crystal	case	method	remark	Al 2p3/2 core-level shift with respect to the substrate line [eV]
a-Al2O3 (7.2 F/nm²)	surface Al atom (bonded to 2 F and O, and to F of the adsorbate; 0.1 Å above the adsorbate-free surface's top heavy atom) beside reacted SiF4 (split into F3Si (on Al, F and O) and F (on Al)), coverage 0.90 per nm²	PBEsol ΔSCF on r2SCAN+rVV10 geometries	its lab check passed, but had no case like this; one small patch, and a learned potential made the glass; the surface is metastable, as it has a lower form; other products may be lower	-0.09